Within PBEsol, In3Al2P2N2As (Pm) (+1% uniaxial strain along [001]) is found to have a theoretical E_gap of 0.00 eV.
Within HSE06, IrS₂ (iridium disulfide) (Pa3̄) is found to have a theoretical E_gap of 0.00 eV. Experiment gives IrS2 (Pnma) an optical gap of 0.9 eV (300 K, direct).
NiMoSb2 (P63/mmc) was studied in optB86b-vdW, where its theoretical E_gap equals 0.00 eV.
Within SCAN, Sc₂HfNiCu₂Al₃ (Amm2) is found to have a theoretical E_gap of 0.00 eV.
Within OFR2, HfWMn₄ (F4̄3m) (+4.5% uniaxial strain along [111], other dimensions held) is found to have a theoretical E_gap of 0.00 eV.
A15 niobium-tin (+3% biaxial strain in the (001) plane) was studied in LAK, where its theoretical E_gap equals 0.00 eV. In experiments on unstrained Nb3Sn (A15, Pm-3n), the band gap is 0 eV (a metal, no gap).
brownmillerite dicalcium aluminate was studied in vdW-DF-C09, where its theoretical E_gap equals 3.71 eV.
Within M08-SO, MgCd₅S₃Te₃ (P3m1) is found to have a theoretical E_gap of 2.50 eV.